{"compound": "IrBr(CO) → IrBr + CO (gas phase)", "method": "B2GP-PLYP-D3(BJ)//ωB97X-D3(BJ)", "remark": "not checked against measurements", "bond dissociation energy at 0 K [eV]": 2.66}